Crystal & Symmetry & Functional & Result \\
\hline
CuAs₂Cl & R3m, no. 160 & r2SCAN with spin–orbit coupling & spin-splitting energy ΔE (VB) 32 meV; SOC-induced conduction-band spin splitting 47 meV \\
AgCs₂ClF₈ & Immm, no. 71 & r2SCAN with spin–orbit coupling & spin-splitting energy ΔE (VB) 0.00 meV; valence-band spin-splitting strength α_v 0.00 eV Å; SOC-induced conduction-band spin splitting 0.00 meV; conduction-band spin-splitting constant α 0.00 eV Å \\
SnCaBa & P4/nmm, no. 129 & r2SCAN with spin–orbit coupling & spin-splitting energy ΔE (VB) 0.00 meV; valence-band spin-splitting strength α_v 0.00 eV Å; SOC-induced conduction-band spin splitting 0.00 meV; conduction-band spin-splitting constant α 0.00 eV Å \\
CdK₄F₆ & R-3c, no. 167 & r2SCAN with spin–orbit coupling & spin-splitting energy ΔE (VB) 0.00 meV; valence-band spin-splitting strength α_v 0.00 eV Å; SOC-induced conduction-band spin splitting 0.00 meV; conduction-band spin-splitting constant α 0.00 eV Å \\
Ga₂InKI₄ & P2/m, no. 10 & r2SCAN with spin–orbit coupling & spin-splitting energy ΔE (VB) 0.00 meV; valence-band spin-splitting strength α_v 0.00 eV Å; SOC-induced conduction-band spin splitting 0.00 meV; conduction-band spin-splitting constant α 0.00 eV Å \\
Ga₁₀Sr₃GeO₂₀ & C2/m, no. 12 & r2SCAN with spin–orbit coupling & spin-splitting energy ΔE (VB) 0.00 meV; valence-band spin-splitting strength α_v 0.00 eV Å; SOC-induced conduction-band spin splitting 0.00 meV; conduction-band spin-splitting constant α 0.00 eV Å \\
Al₂BeB₂₈ & P1, no. 1 & r2SCAN with spin–orbit coupling & spin-splitting energy ΔE (VB) 0.00 meV; SOC-induced conduction-band spin splitting 0.00 meV \\
C₅H₈N₆O & P-1, no. 2 & r2SCAN with spin–orbit coupling & spin-splitting energy ΔE (VB) 0.00 meV; valence-band spin-splitting strength α_v 0.00 eV Å; SOC-induced conduction-band spin splitting 0.00 meV; conduction-band spin-splitting constant α 0.00 eV Å \\